First-principles data

* Al3 Ga3 N7 Sc1 (Cm), substitutional Zn on the Al site (site 2 of 3), 1 out of 9: hybrid DFT (HSE06) ΔE_sub 4.81 eV
* N1 Si3 Zr5 (P6₃/mcm), substitutional Sb on the Si site, 1 out of 12: PET-MAD-S 1.6 (machine-learned potential) ΔE_sub 0.45 eV